DFT results

## Ba5Hf2S11 (space group P1)
r2SCAN+rVV10 results
energy of formation: -2.00 eV per atom

## Sr6MgFe2WO14 (space group P4)
r2SCAN+U results
energy of formation: -2.71 eV per atom

## NaAu(SO$_4$)$_2$ (space group P2$_1$/c)
r²SCAN results
energy of formation: -1.29 eV per atom

## Th$_2$O$_2$TeS (space group P4/nmm)
r2SCAN+rVV10 results
energy of formation: -3.17 eV per atom

## Mn$_2$Co$_5$Si$_{12}$ (space group P4/mmm)
r²SCAN results
energy of formation: -0.34 eV per atom

## CuSc16Ti14N28 (space group P2/m)
r²SCAN results
energy of formation: -1.96 eV per atom

## SrIr$_4$Al$_2$Si$_2$ (space group I4/mmm)
r²SCAN results
energy of formation: -0.97 eV per atom

## Mg$_8$Ni$_7$RuRh$_8$In$_8$ (space group F$\bar{4}$3m)
r²SCAN results
energy of formation: -0.39 eV per atom

## ilmenite CdSnO$_3$
r²SCAN results
energy of formation: -1.64 eV per atom

## SrCuScS$_3$ (space group Cmcm)
r²SCAN results
energy of formation: -1.86 eV per atom

## Bi$_3$AsO$_6$ (space group P$\bar{1}$)
r²SCAN results
energy of formation: -1.29 eV per atom

## La2N3 (space group I-43d)
r²SCAN results
energy of formation: -1.12 eV per atom